Computed values

compound & case & method & remark & result \\
\hline
bare Ru(0001) & reaction TiCl4 → TiCl3* + Cl* at a full inhibitor layer of acetylacetone (enol) (bound by Hacac → C5H7O2* + ½ H2; 2.5 per nm²), less one molecule per cell,, 1.57 nm² cell & r²SCAN+rVV10 & not checked against measurements; other bonds change too & reaction energy (from the separated reactants to the adsorbed products) -2.24 eV \\
Si0.5Ge0.5(100)-(2×1), with one Cl on each dimer atom & etch step (*Si)SiCl3 → *SiCl + SiCl2(g) (SiCl2 leaving; once the site has reacted with 2 Cl2), 1.22 nm² cell & r²SCAN+rVV10 & not checked against measurements; includes the strain of a crowded layer; one random arrangement of the alloy & reaction energy (to the separated products, at the best site found) 0.78 eV; reaction energy (to the adsorbed products, before desorption) 0.64 eV \\
amorphous WO3 with 4.1 OH per nm² (a model of tungsten's native oxide) & reaction MoCl5 → MoCl4* + Cl* at a full inhibitor layer of butylphosphonic acid (bound by BuPO3H2 + OH* → PC4H10O3* + H2O; 1.4 per nm²), 1.46 nm² cell & HSE06-D3(BJ)//r²SCAN+rVV10 & not checked against measurements; in the adsorbed product the ligand only bridges to the surface; one patch of a glass that a learned potential made & reaction energy (from the separated reactants to the adsorbed products) -0.81 eV \\
surface reaction CpAl(CH$_3$CH(CH$_2$)CH$_3$)2(ads) → CpAl(CH$_3$CH(CH$_2$)CH$_3$)(ads) + CH$_3$CH(CH$_2$)CH$_3$(ads) on Al/Ir-terminated IrAl(110) & - & r²SCAN+rVV10//rev-vdW-DF2 & this method puts whole depositions too far uphill & reaction energy (each species adsorbed separately) -0.38 eV \\
fragmentation of adsorbed CH$_2$NH into CH$_2$ and NH adspecies on Al-terminated RuAl(100) & - & optB88-vdW//rev-vdW-DF2 & not checked against measurements & reaction energy (each species adsorbed separately) 0.10 eV \\
reaction Ti(CH3CH(CH3)O)3(CH3C(CH3)O)* → Ti(CH3CH(CH3)O)3* + CH3C(CH3)O* on Si-terminated C54-TiSi2(111) & - & optB88-vdW//rev-vdW-DF2 & this method puts whole depositions too far uphill & reaction energy (each species adsorbed separately) -0.18 eV \\
ring opening of adsorbed cyclo[CCCHCHCH] to adsorbed CCHCHCHC on Al-terminated Al$_3$Ta(110) & - & r²SCAN+rVV10//rev-vdW-DF2 & not checked against measurements & reaction energy (each species adsorbed separately) 0.36 eV \\
amorphous InGaZnO4 with 6.9 OH per nm² & reaction O-H* + O-Hf(NEtMe)3* → (O)2Hf(NEtMe)2* + HNEtMe (later ligand exchange; following O-H* + Hf(NEtMe)4 → O-Hf(NEtMe)3* + HNEtMe; the grafted Hf is bonded to two O of the surface), 1.16 nm² cell & r²SCAN+rVV10 & not checked against measurements; one patch of a glass that a learned potential made & reaction energy (to the separated products, at the best site found) 0.92 eV \\
α-cristobalite SiO2(101) with 4.9 single silanols per nm² & reaction O-MoOCl3* + H → O-MoOCl2* + HCl (ligand's removal by a hydrogen atom; following O-H* + MoOCl4 → O-MoOCl3* + HCl; the grafted Mo is bonded to one O of the surface), 1.63 nm² cell & r²SCAN+rVV10 & not checked against measurements & reaction energy (from the separated reactants to the separated products) -2.14 eV \\
CHNC* → CH* + CN* on Ni-terminated δ-Ni$_2$Si(100) (b < a < c) & - & optB88-vdW//rev-vdW-DF2 & not checked against measurements & reaction energy (each species adsorbed separately) -0.57 eV \\
the reaction Si(CH3)2(CHCH2)* → Si(CH3)(CHCH2)* + CH3* on Cu(111) & - & rev-vdW-DF2 & not checked against measurements & reaction energy (each species adsorbed separately) 0.95 eV \\
scission of chemisorbed SiH into H and Si adatoms on Si-terminated NiSi$_2$(111) & - & r²SCAN+rVV10//rev-vdW-DF2 & not checked against measurements & reaction energy (each species adsorbed separately) -0.30 eV \\